Calculated properties

1. tetragonal niobium boride NbB2 (space group I41/amd, no. 141): MACE-MPA-0 (machine-learned potential) volume per atom 9.4 Å³/atom
2. orthorhombic ordered MgS0.2Te0.8 (space group Imm2, no. 44): revPBE0 calculated energy gap 3.58 eV